{"formula": "Y4Al4O11", "sg": "P1", "xc": "r2SCAN", "density [g/cm³]": 5.23, "energy above competing phases [meV/atom]": 82, "cohesive energy [eV/atom]": 6.72}
{"formula": "CaTiO₃", "sg": "No. 161", "xc": "r2SCAN", "hydrostatic piezoelectric coefficient [pC/N]": 27.5, "least principal strain coefficient in a field along the polar axis [pC/N]": -1.2, "largest piezoelectric shear coefficient [pC/N]": 74.8, "largest coupling of a shear thickness vibration [%]": 36.4}